At the r2SCAN level, LaY3Ru4Pb4Si4 [Cm, no. 8] shows an average distance from La to its 14 nearest neighbors of 3.336 Å and an average distance from Y to its 14 nearest neighbors of 3.295 Å.